Sr2MnNbO6 in No. 87 was studied in r2SCAN+U, where its average Bader charge of Sr equals 1.63 e, its average Bader charge of Mn equals 1.87 e, its average Bader charge of Nb equals 2.82 e and its average Bader charge of O equals -1.33 e.

Within DFT-r2SCAN, LiPaPt6 in No. 123 is found to have an average Bader charge of Li of 0.88 e, an average Bader charge of Pa of 1.94 e and an average Bader charge of Pt of -0.47 e.

Y2NbRu5B2 in No. 127 was studied in DFT-r2SCAN, where its average Bader charge of Y equals 1.62 e, its average Bader charge of Nb equals 1.10 e, its average Bader charge of Ru equals -0.72 e and its average Bader charge of B equals -0.38 e.

Within r2SCAN+rVV10, RbVS2 in No. 15 is found to have an average Bader charge of Rb of 0.84 e, an average Bader charge of V of 1.39 e and an average Bader charge of S of -1.11 e.

Within DFT-r2SCAN, MgPd4Sb2 in No. 123 is found to have an average Bader charge of Mg of 1.62 e, an average Bader charge of Pd of -0.54 e and an average Bader charge of Sb of 0.26 e.

LaCuSi2 in No. 63 was studied in DFT-r2SCAN, where its average Bader charge of La equals 1.45 e, its average Bader charge of Cu equals -0.27 e and its average Bader charge of Si equals -0.59 e.

Within DFT-r2SCAN, Pd3Sb in Pmmn is found to have an average Bader charge of Pd of -0.19 e and an average Bader charge of Sb of 0.58 e.

Within DFT-r2SCAN, Pd6PtAu5 in No. 65 is found to have an average Bader charge of Pd of 0.09 e, an average Bader charge of Pt of -0.15 e and an average Bader charge of Au of -0.08 e.

Within DFT-r2SCAN, Mn3CoP2 in No. 26 is found to have an average Bader charge of Mn of 0.68 e, an average Bader charge of Co of -0.08 e and an average Bader charge of P of -0.99 e.

Rb2HgNpBr6 in R3 was studied in r2SCAN+U, where its average Bader charge of Rb equals 0.88 e, its average Bader charge of Hg equals 0.01 e, its average Bader charge of Np equals 2.18 e and its average Bader charge of Br equals -0.66 e.

Li3Cr2TiO6 in P-1 was studied in r2SCAN+U, where its average Bader charge of Li equals 0.90 e, its average Bader charge of Cr equals 1.80 e, its average Bader charge of Ti equals 2.00 e and its average Bader charge of O equals -1.39 e.

Within DFT-r2SCAN, osmium dioxide (OsO2) in No. 205 is found to have an average Bader charge of Os of 1.99 e and an average Bader charge of O of -0.99 e.

Within DFT-r2SCAN, Sc2Pd4CuSn in R-3m is found to have an average Bader charge of Sc of 1.65 e, an average Bader charge of Pd of -0.87 e, an average Bader charge of Cu of -0.03 e and an average Bader charge of Sn of 0.20 e.

Within DFT-r2SCAN, CaZrCo4P4 in No. 123 is found to have an average Bader charge of Ca of 1.36 e, an average Bader charge of Zr of 1.73 e, an average Bader charge of Co of -0.01 e and an average Bader charge of P of -0.76 e.

Sr3SnCl8 in No. 139 was studied in r2SCAN+rVV10, where its average Bader charge of Sr equals 1.65 e, its average Bader charge of Sn equals 1.40 e and its average Bader charge of Cl equals -0.79 e.

HfPt8 in No. 139 was studied in DFT-r2SCAN, where its average Bader charge of Hf equals 2.02 e and its average Bader charge of Pt equals -0.25 e.